Task: estimate the hybrid DFT (HSE06) result for In2AlGa2As4Sb in Cm, no. 8.
Answer: excess enthalpy over a mechanical mixture of Imm2 In2Ga3As4Sb and Imm2 In2Al3As4Sb -1.965 meV per atom